DFT results

Task: estimate the vdW-DF-C09 result for SnInNb in Cmcm, no. 63 (remark: doubtful: it includes the strain energy of another functional's geometry).
Answer: formation energy 0.00 eV/atom